Computed values

compound; symmetry; method; G [GPa]; Young's modulus [GPa]; Poisson's ratio; calculated density [g/cm³]; bulk modulus of elasticity [GPa]; elastic anisotropy index Aᵁ; experimental value
NdPdSb; P6_3/mmc; DFT-r2SCAN; 35.5; 94.1; 0.33; 8.44; 84.9; 0.27; -
Sr12MgZn6; Im-3; DFT-r2SCAN; 10.3; 25.9; 0.26; 3.32; 17.7; 0.00; -
Mg5AuZn2; I4/mcm; DFT-r2SCAN; 30.2; 77.1; 0.28; 4.90; 56.0; 0.88; -
HfTa2Ir9; P4/mmm; DFT-r2SCAN; 207; 515; 0.24; 21; 332; 0.35; -
iron metagermanate (FeGeO3); C2/c; r2SCAN+U; 35.4; 95.6; 0.35; 4.74; 97.6; 0.89; FeGeO3 (phase not stated): bulk modulus 90 GPa
Mo3FeB3; Cmcm; DFT-r2SCAN; 189; 468; 0.24; 8.64; 300; 0.17; -
CoPt; Cmcm; DFT-r2SCAN; 84.5; 226; 0.34; 15.8; 233; 0.92; "CoPt (phase not stated): Young's modulus 196.13 GPa (tempered after quenching, partly ordered); CoPt (phase not stated): density 15.7 g/cm³ (X-ray density)"
Rh4SnAs3; Pm; DFT-r2SCAN; 63.0; 167; 0.33; 9.63; 162; 0.43; -
MgPdSn4; I4/mcm; DFT-r2SCAN; 12.8; 35.6; 0.39; 7.13; 55.1; 6.1; -
manganese(II) hexafluoroarsenate (Mn(AsF6)2); I-42d; r2SCAN+U; 6.6; 17.7; 0.35; 3.34; 19.9; 11; -
SrAg2SiF8; P2/m; DFT-r2SCAN; 15.0; 40.8; 0.36; 4.71; 43.1; 2.1; -
Y3PdIn2Al3; P-62m; DFT-r2SCAN; 58.1; 142; 0.22; 5.76; 83.7; 0.30; -
Sr2InF7; P21/c; DFT-r2SCAN; 36.2; 93.5; 0.29; 5.04; 72.6; 0.28; -
Rb2CrH5; P4/mmm; DFT-r2SCAN; 14.2; 34.7; 0.22; 2.62; 19.9; 1.0; -
Y2NiAuAl4; Amm2; DFT-r2SCAN; 60.7; 151; 0.24; 6.04; 93.8; 0.74; -
Ni7Ge; P-6m2; DFT-r2SCAN; 79.8; 212; 0.33; 9.28; 208; 0.28; -
Sc2GeN; P6_3/mmc; DFT-r2SCAN; 88.4; 216; 0.22; 4.78; 131; 0.01; -
hafnium nitride chloride (HfNCl); R-3m; r2SCAN+rVV10; 27.3; 71.0; 0.30; 7.46; 41.2; 4.8; -
Mn2AgAu8; C2/m; DFT-r2SCAN; 29.6; 82.7; 0.40; 15.8; 135; 0.71; -
Rh3B2; Fdd2; DFT-r2SCAN; 66.1; 182; 0.38; 9.48; 243; 3.2; -
CuNiFeF6; P4_2nm; r2SCAN+U; 29.3; 81.3; 0.39; 4.70; 119; 3.2; -
ZrNi12B6; R-3m; DFT-r2SCAN; 94.7; 250; 0.32; 7.82; 234; 0.55; -
YTaRu2; Fm-3m; DFT-r2SCAN; 76.7; 203; 0.32; 11.4; 190; 0.94; -
Ni8PdS8; Fm-3m; DFT-r2SCAN; 27.6; 76.0; 0.38; 5.34; 103; 0.44; -